First-principles data

* a 5-atom Al cluster on α-cristobalite SiO2(101) with 4.9 F per nm², unreacted with the surface: DFT-PBEsol (remark: the same calculation in r2SCAN+rVV10 missed its lab check; rests on an intact structure that is metastable against reacting with the surface; the flat form isn't level) energy of the heaped or upright form less the flat-lying form 0.01 eV
* 3-atom Ag cluster on TiN(111) terminated by a complete NH layer at the positions of the next N layer, unreacted with the surface: DFT-PBEsol (remark: the same calculation in r2SCAN+rVV10 missed its lab check; an idealized termination) energy of the heaped or upright form less the flat-lying form -0.42 eV